crystal  symmetry  system  theory  V/N [Å³/atom]
Ti₃MoCN₃  Amm2  -2% biaxial strain in the (001) plane  GFN1-xTB (tight binding)  9
Ga₃PAs₂  I4̄m2  -  LDA  21